{"formula": "Na3LaAc2Te6 (sodium lanthanum actinium telluride)", "sg": "C2/m", "xc": "r2SCAN+rVV10", "mean net atomic charge of Na from Bader analysis [e]": 0.86, "mean net atomic charge of La from Bader analysis [e]": 1.76, "mean net atomic charge of Ac from Bader analysis [e]": 1.91, "mean net atomic charge of Te from Bader analysis [e]": -1.36}